Computed values

| Formula | Symmetry | Functional | Result |
|---|---|---|---|
| NiCuAg | Cmcm | PBEsol | mean bond length at the Ag site for 12-fold coordination 2.650 Å |
| Au2Ag5PdIn2 | Pm | PBEsol | mean bond length at the Ag site for 12-fold coordination 2.918 Å; mean bond length at the Pd site for 12-fold coordination 2.893 Å |
| Cu2Ag4GaSn | Amm2 | r2SCAN | mean bond length at the Ag site for 12-fold coordination 2.858 Å |
| Ti3Ag | Imm2 | PBE | mean bond length at the Ag site for 12-fold coordination 2.891 Å |
| Ni2CuAg3 | Amm2 | PBEsol | mean bond length at the Ag site for 12-fold coordination 2.717 Å |
| Zn3Ag | Imm2 | PBEsol | mean bond length at the Ag site for 12-fold coordination 2.746 Å |
| RhCuAg2 | Cmmm | PBEsol | mean bond length at the Ag site for 12-fold coordination 2.741 Å |